HSE06 predicts that K2NaAgAl4S8 in P212121 has a calculated band gap of 3.73 eV. r2SCAN+rVV10 predicts that the (001) surface of ZnBiSb in P41212 has an ionization energy of 4.35 eV. PBEsol gives Ra5ThAu2Hg2 in P4/mmm a density of 9.54 g/cm³ and a states at Fermi level of 0.98 per eV per atom. r2SCAN gives ZnGaON in P3m1 (temperature: 300, grain: 20) a lattice thermal conductivity along c at 300 K by the Boltzmann equation in r2SCAN of 61.27 W/(m K). r2SCAN, of the electrons alone, at long wavelengths predicts that LiBa3Nb2O5(BO3)2F in Imm2 has a birefringence of 0.099 and a refractive index of 1.946. Boltzmann equation in r2SCAN+rVV10 predicts that LiScS2 in P3m1 (temperature: 300, grain: 20) has a mean lattice thermal conductivity at 300 K by the Boltzmann equation in r2SCAN of 12.56 W/(m K), a lattice thermal conductivity in its worst direction at 300 K by the Boltzmann equation in r2SCAN of 6.43 W/(m K), a ratio of the best direction's lattice thermal conductivity to the worst's at 300 K by the Boltzmann equation in r2SCAN of 2.43, a mean width of the phonons, as a share of their frequency, at 300 K by the Boltzmann equation in r2SCAN of 1.34 %, a share of the lattice thermal conductivity that is tunnelling between modes at 300 K by the Boltzmann equation in r2SCAN of 1.03 % and a mean lattice thermal conductivity in r2SCAN with dispersion forces at 300 K in grains of 20 nm of 4.7 W/(m K). r2SCAN+rVV10 predicts that ScRhO3(11-20) surface in R3c has a surface energy of 2.20 J/m2. Measurements on MgAl2O4 (Fd-3m) find a thermal conductivity of 0.15 W/(cm K), or 15 W/(m K) (spinel, single crystal, 298 K). PBEsol predicts that normal spinel magnesium aluminium oxide (temperature: 300) has a lattice thermal conductivity along c at 300 K by the Boltzmann equation in PBEsol of 33.25 W/(m K).